hybrid DFT (HSE06) gives Nb$_{2}$Pt intermetallic (No. 140) a theoretical bandgap energy of 0.0 eV. Experimentally, Nb2Pt (P42/mnm) has a band gap of 0 eV (a metal, no gap).
DFT (r2SCAN) predicts that the ordered Ti$_{2}$In$_{0.5}$Ga$_{0.5}$(110) surface (No. 12) (11.4 Å thin film) has an average nearest-neighbor distance of 2.719 angstrom, a vertical distance between the film's topmost and bottommost nuclei of 10.26 angstrom and a shortest interatomic distance of 2.609 angstrom.